Q: What does r²SCAN give for Tl2PbZrSe4 (1 0 0) (space group C2/c) (remark: may be polar)?
A: The surface energy per unit area is 0.58 J/m2.

Task: estimate the r²SCAN result for Hf3Ag4 (space group I4/mmm).
Answer: shear modulus G 55 GPa and elastic modulus (E) 144 GPa

Q: What does r²SCAN give for MgZnO2 (1 1 0) (space group Pna21)?
A: The surface energy per unit area is 1.32 J/m2.

Task: estimate the r²SCAN result for cubic In2O3.
Answer: formation enthalpy -1.85 eV atom⁻¹
Measurements on In2O3 (Ia-3) find a formation enthalpy of -221.3 kcal/mol (298 K).

Task: estimate the r2SCAN+U+rVV10 result for BaCo(PO4)F (space group P212121).
Answer: magnetization M 0.00 μ_B/atom

Task: estimate the Boltzmann equation in r2SCAN+U result for CaCuF4 (space group I4/mcm) (remark: without scattering by spins).
Answer: ratio of κph along the most conductive direction to that along the least conductive (300 K, Boltzmann equation, r²SCAN+U) 1.08, r2SCAN+U BTE phonon thermal conductivity κph in the direction of poorest heat conduction at 300 K 4.60 W/m·K and r2SCAN+U direction-averaged lattice thermal conductivity κL at 300 K 4.72 W/m·K

Task: estimate the r2SCAN with the coupling to phonons result for Mo2Si (space group Fddd).
Answer: γ (r2SCAN, with SOC correction if any) 4.98 mJ/(mol K²)

Task: estimate the r²SCAN result for PaPd9In2 (space group P4/mmm).
Answer: formation enthalpy -0.65 eV atom⁻¹